formula & symmetry & functional & density of states within about 0.2 eV of the Fermi level [states/eV per atom] \\
\hline
Pt4NiGe5 & P3m1 & PBEsol & 0.453 \\
Zr$_{4}$C$_{3}$N & Pm$\bar{3}$m, cubic & LDA (VWN) & 0.206 \\
YGa$_{3}$Te$_{4}$ & I422, tetragonal & PBE & 0.351 \\
Cu$_{3}$ZnO$_{4}$ & Pmm2, orthorhombic & r2SCAN & 0.465 \\